Computed values

hybrid DFT (HSE06) predicts that PbHgMnO4 [#74] has a calculated band gap Eg of 0.00 eV. DFT (r2SCAN) gives Na2HgGeBr6 [R3] a non-SOC r2SCAN band gap of 2.34 eV. r2SCAN+rVV10 predicts that C9H6OS [#7] has an average Bader volume of C of 10.4 Å3, an average Bader volume of H of 6.4 Å3, an average Bader volume of O of 18.4 Å3 and an average Bader volume of S of 24.9 Å3. DFT (r2SCAN) gives Pt8AuB5 [#12] a ħω_p (intraband, unscreened) of 3.97 eV, a minimum Drude plasma frequency over polarization directions of 3.84 eV, a lowest bulk plasmon energy of 19.78 eV, a solar energy absorption of an opaque layer of 44 %, a T_lum (film thickness 10 nm) of 24 % and a bandwidth of hyperbolic dispersion of 0.00 eV. r2SCAN+rVV10 gives Ni2MnTe3 [P21/m] a volume per atom of 22.0 Å³/atom. DFT (r2SCAN) gives BaMnFeP2 [#119] a calculated band gap Eg of 0.00 eV. DFT (r2SCAN) predicts that Ba4RhAu [P21/c] has an average Bader volume of Ba of 42.2 Å3, an average Bader volume of Rh of 48.1 Å3 and an average Bader volume of Au of 52.0 Å3. DFT (r2SCAN) gives Cu2Al [#139] a bulk modulus B of 148 GPa. DFT (r2SCAN) gives SrRh2Si2 [#139] a real part of the dielectric function at 633 nm of 0.57 and an ε″(633 nm) of 13. DFT (r2SCAN) predicts that Ti4Co7Ge6 [Im-3m] has an on-site magnetic moment m_Ti of 0.04 μB. DFT (r2SCAN) gives Mn2Rh5GeB2 [#127] a Bader partial charge averaged over Mn sites of 0.98 e, a Bader partial charge averaged over Rh sites of -0.47 e, a Bader partial charge averaged over Ge sites of 0.35 e and a Bader partial charge averaged over B sites of 0.01 e. DFT (r2SCAN) predicts that Pd2PtAu [#166] has an average Bader volume of Pd of 14.8 Å3, an average Bader volume of Pt of 16.3 Å3 and an average Bader volume of Au of 16.7 Å3.